Simulation summary

CdSnPbCl6 in P312, no. 149 | PBE (remark: doubtful) | harmonic mean of the directional hole effective masses 0.877 mₑ
orthorhombic MgSiN2 in Pna21 | PBEsol | harmonic mean of the directional hole effective masses 1.400 mₑ
Sr4ZrTi3O12 in Pmmm, no. 47, at 2 GPa | PBE | harmonic mean of the directional hole effective masses 1.278 mₑ
Ge2HfSiO6 in I4mm, at 6 GPa | LDA | harmonic mean of the directional hole effective masses 0.611 mₑ
Mg4Zn3O7 in R3m, no. 160 | mBJ | harmonic mean of the directional hole effective masses 1.617 mₑ
4H-SiC, +2% biaxial strain in the (11-20) plane | WC | harmonic mean of the directional hole effective masses 0.652 mₑ [measured: unstrained SiC (4H, P63mc): hole mass 1 m_e (density-of-states)]
Ba2ScTaO6 in Pmm2, -3% biaxial strain in the (010) plane | PBEsol (remark: doubtful) | harmonic mean of the directional hole effective masses 1.586 mₑ
BaCaZr2O6 in Pm, no. 6 | RPBE | harmonic mean of the directional hole effective masses 1.681 mₑ